{"formula": "rhombohedral CsF3Pb", "case": "CB electrons", "xc": "r²SCAN with spin–orbit coupling", "Seebeck coefficient α for a doping density of 1e+18/cm³ at 300 K [uV/K]": -471, "Seebeck coefficient α for a doping density of 1e+19/cm³ at 300 K [uV/K]": -274, "Seebeck coefficient α for a doping density of 1e+20/cm³ at 300 K [uV/K]": -92, "Seebeck coefficient α for a doping density of 1e+21/cm³ at 300 K [uV/K]": -21}
{"formula": "YSeF", "sg": "P21/m", "case": "electrons", "xc": "r²SCAN with spin–orbit coupling", "Seebeck coefficient α for a doping density of 1e+18/cm³ at 300 K [uV/K]": -595, "Seebeck coefficient α for a doping density of 1e+19/cm³ at 300 K [uV/K]": -398, "Seebeck coefficient α for a doping density of 1e+20/cm³ at 300 K [uV/K]": -209, "Seebeck coefficient α for a doping density of 1e+21/cm³ at 300 K [uV/K]": -55}
{"formula": "CoInO6Te", "sg": "#149", "case": "CB electrons", "xc": "HSE06 with spin–orbit coupling", "Seebeck coefficient α for a doping density of 1e+18/cm³ at 300 K [uV/K]": -356, "Seebeck coefficient α for a doping density of 1e+19/cm³ at 300 K [uV/K]": -171, "Seebeck coefficient α for a doping density of 1e+20/cm³ at 300 K [uV/K]": -44}
{"formula": "BaH4Mg", "sg": "#63", "case": "CB electrons", "xc": "HSE06 with spin–orbit coupling", "Seebeck coefficient α for a doping density of 1e+18/cm³ at 300 K [uV/K]": -516, "Seebeck coefficient α for a doping density of 1e+19/cm³ at 300 K [uV/K]": -321, "Seebeck coefficient α for a doping density of 1e+20/cm³ at 300 K [uV/K]": -145, "Seebeck coefficient α for a doping density of 1e+21/cm³ at 300 K [uV/K]": -58}
{"formula": "Ge4Se3S", "sg": "Pmn21", "case": "electrons", "xc": "r²SCAN with spin–orbit coupling", "remark": "The undoped crystal's own electrons and holes change the coefficient by 10 μV/K or more up to 10¹⁸ per cm³ at 900 K, and the second set's often at heavier doping and lower temperature too. Those values hang on the gap, and on giving electrons and holes the same relaxation time. r2SCAN usually makes a gap too narrow. HSE06 gives these bands a gap of 1.11 eV", "Seebeck coefficient α for a doping density of 1e+18/cm³ at 300 K [uV/K]": -492, "Seebeck coefficient α for a doping density of 1e+19/cm³ at 300 K [uV/K]": -301, "Seebeck coefficient α for a doping density of 1e+20/cm³ at 300 K [uV/K]": -151, "Seebeck coefficient α for a doping density of 1e+21/cm³ at 300 K [uV/K]": -60}
{"formula": "ThO2", "sg": "Fm-3m", "case": "electrons", "xc": "HSE06 with spin–orbit coupling", "Seebeck coefficient α for a doping density of 1e+18/cm³ at 300 K [uV/K]": -771, "Seebeck coefficient α for a doping density of 1e+19/cm³ at 300 K [uV/K]": -573, "Seebeck coefficient α for a doping density of 1e+20/cm³ at 300 K [uV/K]": -376, "Seebeck coefficient α for a doping density of 1e+21/cm³ at 300 K [uV/K]": -188}
{"formula": "Cu2InGaTe4", "sg": "I-42m", "case": "electrons", "xc": "r²SCAN with spin–orbit coupling", "remark": "The undoped crystal's own electrons and holes change the coefficient by 10 μV/K or more up to 10¹⁸ per cm³ at 300 K, up to 10¹⁹ at 600 K and up to 10¹⁹ at 900 K, and the second set's often at heavier doping and lower temperature too. Those values hang on the gap, and on giving electrons and holes the same relaxation time. r2SCAN usually makes a gap too narrow. HSE06 gives these bands a gap of 0.62 eV", "Seebeck coefficient α for a doping density of 1e+18/cm³ at 300 K [uV/K]": -275, "Seebeck coefficient α for a doping density of 1e+19/cm³ at 300 K [uV/K]": -158, "Seebeck coefficient α for a doping density of 1e+20/cm³ at 300 K [uV/K]": -48}
{"formula": "BLa6N3O6", "sg": "#63", "case": "positive charge carriers (holes)", "xc": "r²SCAN with spin–orbit coupling", "remark": "The undoped crystal's own electrons and holes change the coefficient by 10 μV/K or more up to 10¹⁸ per cm³ at 900 K, and the second set's often at heavier doping and lower temperature too. Those values hang on the gap, and on giving electrons and holes the same relaxation time. r2SCAN usually makes a gap too narrow. HSE06 gives these bands a gap of 2.02 eV", "Seebeck coefficient α for a doping density of 1e+18/cm³ at 300 K [uV/K]": 676, "Seebeck coefficient α for a doping density of 1e+19/cm³ at 300 K [uV/K]": 478, "Seebeck coefficient α for a doping density of 1e+20/cm³ at 300 K [uV/K]": 280, "Seebeck coefficient α for a doping density of 1e+21/cm³ at 300 K [uV/K]": 74}
{"formula": "Li8O6Pb", "sg": "#148", "case": "positive charge carriers (holes)", "xc": "r²SCAN with spin–orbit coupling", "Seebeck coefficient α for a doping density of 1e+18/cm³ at 300 K [uV/K]": 773, "Seebeck coefficient α for a doping density of 1e+19/cm³ at 300 K [uV/K]": 575, "Seebeck coefficient α for a doping density of 1e+20/cm³ at 300 K [uV/K]": 378, "Seebeck coefficient α for a doping density of 1e+21/cm³ at 300 K [uV/K]": 191}
{"formula": "hexagonal BCdLiO3", "case": "CB electrons", "xc": "r²SCAN with spin–orbit coupling", "Seebeck coefficient α for a doping density of 1e+18/cm³ at 300 K [uV/K]": -402, "Seebeck coefficient α for a doping density of 1e+19/cm³ at 300 K [uV/K]": -212, "Seebeck coefficient α for a doping density of 1e+20/cm³ at 300 K [uV/K]": -68}
{"formula": "huntite-type Al3B4ErO12", "case": "CB electrons", "xc": "hybrid DFT (HSE06)", "Seebeck coefficient α for a doping density of 1e+18/cm³ at 300 K [uV/K]": -667, "Seebeck coefficient α for a doping density of 1e+19/cm³ at 300 K [uV/K]": -469, "Seebeck coefficient α for a doping density of 1e+20/cm³ at 300 K [uV/K]": -275, "Seebeck coefficient α for a doping density of 1e+21/cm³ at 300 K [uV/K]": -105}
{"formula": "Be4TeO7", "sg": "F-43m", "case": "holes", "xc": "HSE06 with spin–orbit coupling", "Seebeck coefficient α for a doping density of 1e+18/cm³ at 300 K [uV/K]": 731, "Seebeck coefficient α for a doping density of 1e+19/cm³ at 300 K [uV/K]": 533, "Seebeck coefficient α for a doping density of 1e+20/cm³ at 300 K [uV/K]": 338, "Seebeck coefficient α for a doping density of 1e+21/cm³ at 300 K [uV/K]": 159}
{"formula": "AgMgO4V", "sg": "#62", "case": "CB electrons", "xc": "r²SCAN with spin–orbit coupling", "Seebeck coefficient α for a doping density of 1e+18/cm³ at 300 K [uV/K]": -626, "Seebeck coefficient α for a doping density of 1e+19/cm³ at 300 K [uV/K]": -430, "Seebeck coefficient α for a doping density of 1e+20/cm³ at 300 K [uV/K]": -254, "Seebeck coefficient α for a doping density of 1e+21/cm³ at 300 K [uV/K]": -140}
{"formula": "B2GaMg2Rh5", "sg": "#127", "case": "positive charge carriers (holes)", "xc": "r²SCAN with spin–orbit coupling", "remark": "The undoped crystal's own electrons and holes change the coefficient by 10 μV/K or more up to 10²¹ per cm³ at 300 K, up to 10²¹ at 600 K and up to 10²¹ at 900 K, and the second set's often at heavier doping and lower temperature too. Those values hang on the overlap, and on giving electrons and holes the same relaxation time. r2SCAN can close a real gap", "Seebeck coefficient α for a doping density of 1e+18/cm³ at 300 K [uV/K]": 11, "Seebeck coefficient α for a doping density of 1e+19/cm³ at 300 K [uV/K]": 11, "Seebeck coefficient α for a doping density of 1e+20/cm³ at 300 K [uV/K]": 11, "Seebeck coefficient α for a doping density of 1e+21/cm³ at 300 K [uV/K]": 10}
{"formula": "CdGaNd", "sg": "#189", "case": "CB electrons", "xc": "r²SCAN with spin–orbit coupling", "remark": "The undoped crystal's own electrons and holes change the coefficient by 10 μV/K or more up to 10²¹ per cm³ at 300 K, up to 10²¹ at 600 K and up to 10²¹ at 900 K, and the second set's often at heavier doping and lower temperature too. Those values hang on the overlap, and on giving electrons and holes the same relaxation time. r2SCAN can close a real gap. In the DFT code and without spin-orbit coupling, HSE06 gives these bands no gap", "Seebeck coefficient α for a doping density of 1e+18/cm³ at 300 K [uV/K]": -22, "Seebeck coefficient α for a doping density of 1e+19/cm³ at 300 K [uV/K]": -22, "Seebeck coefficient α for a doping density of 1e+20/cm³ at 300 K [uV/K]": -20, "Seebeck coefficient α for a doping density of 1e+21/cm³ at 300 K [uV/K]": -18}
{"formula": "CaCdSn", "sg": "P-62m", "case": "holes", "xc": "r²SCAN with spin–orbit coupling", "remark": "The undoped crystal's own electrons and holes change the coefficient by 10 μV/K or more up to 10²⁰ per cm³ at 300 K, up to 10²⁰ at 600 K and up to 10²⁰ at 900 K, and the second set's often at heavier doping and lower temperature too. Those values, of which some even have their sign reversed, hang on the overlap, and on giving electrons and holes the same relaxation time. r2SCAN can close a real gap. HSE06 gives these bands no gap", "Seebeck coefficient α for a doping density of 1e+18/cm³ at 300 K [uV/K]": -69, "Seebeck coefficient α for a doping density of 1e+19/cm³ at 300 K [uV/K]": -68, "Seebeck coefficient α for a doping density of 1e+20/cm³ at 300 K [uV/K]": -60, "Seebeck coefficient α for a doping density of 1e+21/cm³ at 300 K [uV/K]": 20}